{"formula": "SnAg4SiS6", "sg": "No. 8", "case": "strained +4.5% in shear between [100] and [010]", "xc": "PBEsol", "remark": "doubtful: the gap is so narrow that the bands may be crossed or inverted", "theoretical lowest direct bandgap [eV]": 0.198}